{"compound": "oxygen in an interstitial site at the interface of a CoSi₂(111) film on Si(111) with type-A orientation", "system": "1.95×10¹⁴/cm²", "method": "r²SCAN", "remark": "the contact is strongly strained; a lone dopant may differ; an idealized interface; this method failed its lab check", "energy of an interstitial in Si away from the interface, relative to the main interface site [eV]": 0.25, "E(interstitial at interface) − E(main interface site) [eV]": 0.00, "energy difference ΔE (Co site in the bulk-like region of CoSi₂ minus main interfacial site) [eV]": 1.58, "E_rel of an interstitial in the CoSi₂ interior vs. the main interface site [eV]": 1.58}
{"compound": "substitutional Sc on the Al, Ga or In site at the In₀.₅Al₀.₅As/In₀.₅Ga₀.₅As(001) heterointerface", "system": "1.44×10¹⁴/cm²", "method": "r²SCAN", "energy difference ΔE (In site in the bulk-like region of In₀.₅Al₀.₅As minus main interfacial site) [eV]": 0.12, "energy difference ΔE (Al site in the bulk-like region of In₀.₅Al₀.₅As minus main interfacial site) [eV]": 0.03}
{"compound": "Al substituting for Ge at the NiGe(101)/Ge(111) interface", "system": "1.79×10¹⁴/cm²", "method": "r²SCAN", "remark": "an idealized interface; this method failed its lab check", "relative energy when substituting for Ge in the bulk-like region of Ge (main interface site = 0) [eV]": 1.02, "energy change on moving the solute from the main interface site to a substitutional site in the 6th Ge atomic layer [eV]": 0.97, "site energy when replacing a host atom in the third germanium atomic layer, with the main interface site taken as zero [eV]": 0.86, "energy difference ΔE for Ge-site substitution in the first Ge atomic layer, measured from the main interface site [eV]": 0.65, "E(Ge site, 1st atomic layer of NiGe) − E(main interface site) [eV]": 0.09, "energy change on moving the impurity from the main interface site to the Ge site in the second atomic layer of NiGe [eV]": 0.13}
{"compound": "P substituting for Si at the TaSi₂(101̄0)/Si(001) interface", "system": "1.12×10¹⁴/cm²", "method": "r²SCAN", "remark": "the contact is strongly strained; an idealized interface; this method failed its lab check", "relative energy when substituting for Si in the bulk-like region of Si (main interface site = 0) [eV]": 0.95, "energy change on moving the solute from the main interface site to a substitutional site in the 6th Si atomic layer [eV]": 0.80, "site energy when replacing a host atom in the third silicon atomic layer, with the main interface site taken as zero [eV]": 0.53, "ΔE (substituting for Si in Si atomic layer 2, relative to the main interface site) [eV]": 0.32, "energy difference ΔE for Si-site substitution in the first Si atomic layer, measured from the main interface site [eV]": 0.34, "E(Si site, 1st atomic layer of TaSi₂) − E(main interface site) [eV]": 0.00}